- Al2Fe3 (space group Fdd2, No. 43), (100)-oriented surface, film thickness 4.3 Å: DFT-HSE06 (remark: doubtful: the cell's symmetry or starting geometry may have kept it from a lower structure) net moment 1.70 μB per atom